DFT results

orthorhombic Co6 Nb1 Ni5 in Cmmm; HISS (remark: doubtful: the cell isn't fully relaxed); magnetization M: 1.27 μB per atom